| Compound | Space group | Case | Functional | E$_{vac}$ − E$_{VBM}$ [eV] |
|---|---|---|---|---|
| monoclinic InSe | C2/m | sheet, 1 layer | HSE06@PBE | 5.79 |